Simulation summary

According to HSE06 on r²SCAN geometries, an H atom (of a hydroxyl; nearest O at 0.978 and 1.90 Å; its O has Ga at 1.87 Å (which has 5 O), In at 2.19 Å (5 O)) at interstitial H (charge +1; as a hydroxyl; nearest metals Ga at 2.4 Å, Ga at 2.5 Å, In at 2.7 Å, Ga at 2.8 Å and Ga at 3.0 Å) in a-InGaO (In:Ga = 1:5) (remark: such values missed their lab check, which had only other elements; a learned potential made the glass) has a quadrupole coupling C_Q of ²H of 0.257 MHz and a field-gradient asymmetry η of 0.06.

At the r²SCAN+rVV10 level, tetragonal (P42/nmc) HfO2 with Ce on 6.25% of the cation sites (clamped to the polar phase's (111) plane at -3% biaxial strain, in its own lowest orientation, one quasi-random Hf30Ce2O64 cell) (remark: not checked against measurements; the tetragonal cell is distorted, and is tetragonal only on average) shows a mean optical permittivity of 4.75.

According to r²SCAN+rVV10, polar orthorhombic (Pca21) Hf0.5Zr0.5O2 ((111) film at +2% biaxial strain, one quasi-random Hf16Zr16O64 cell, uniform polarization reversal with oxygen crossing the cation planes, through Pbcm) has a mean travel of the anions relative to the cations of 0.743 Å and an effective charge of an anion over its travel of -2.04 e.

At the harmonic transition-state theory on rev-vdW-DF2 level, the reaction AlClF2* → AlF2* + Cl* on Al-terminated Al3Ti(110) (remark: this method missed its lab check on barriers) shows a log10 of the forward rate constant in s⁻¹ (200 °C) of 8.4, a log10 of the forward rate constant in s⁻¹ (300 °C) of 9.2, a log10 of the forward rate constant in s⁻¹ (400 °C) of 9.7, a log10 of the backward rate constant in s⁻¹ (300 °C, per site at unit coverages) of 12.2 and a log10 of the reaction probability per collision from the gas (300 °C) of 0.0.

At the rev-vdW-DF2//r²SCAN+rVV10 level, hydroxylated monoclinic HfO2(001), with 7.6 bridging OH per nm², after adsorbing 7.6 HF per nm² (1.05 nm² cell) (remark: a rebuilt layer, which a real surface needn't reach) shows a shift of the vacuum level from the unmodified surface (against the potential deep in the slab) of -0.31 eV.

According to HSE06 (relaxed in HSE06), the N-for-O substitution in amorphous Ga-Zn oxide with 2 Ga to every 1 Zn (at an O site originally bonded to Ga at 1.83 Å, Ga at 1.94 Å, Zn at 2.09 Å, Fermi level at the conduction band minimum, against ½N2 and ½O2) (remark: a learned potential made the glass; not checked against measurements, and a related check on crystals missed; one site in one model; includes a lasting rearrangement of the glass) has a formation energy (charge +1) of 6.59 eV.

According to ωB97M-V/SMD//B3LYP-D4, the first transition state in the aqueous cleavage of the Si-N bond of Si(NH2)3-NHSi(NH2)3 (a cluster model of silicon nitride) by F⁻ (3 further explicit waters, etchant at 1 mol/L, associative path; at this point: Si-F forms) has a Si-N Wiberg bond order (bond to the leaving group) of 0.74, an intrinsic atomic orbital charge on the central Si of 1.72 e, an intrinsic atomic orbital charge on the leaving N of -1.20 e and a Si-F Wiberg bond order (forming bond) of 0.19.

According to DFT-r2SCAN, an O atom (bonded to 4 Ga; 3.73 Å from the defect) at interstitial H (charge +1; as a hydroxyl; nearest metals Ga at 2.2 Å, Ga at 2.3 Å, Ga at 2.6 Å, Ga at 2.9 Å and Ga at 2.9 Å) in amorphous Ga2O3 (remark: not checked against measurements; a learned potential made the glass; includes a lasting rearrangement of the glass; without the cell's charged background, about 0.2 eV higher per unit of positive charge; with the core hole its sign may differ) has an initial-state O 1s binding-energy shift (relative to its element's mean in the defect-free film) of 0.31 eV and an initial-state O 1s binding-energy shift (relative to the same atom without the defect) of -0.04 eV.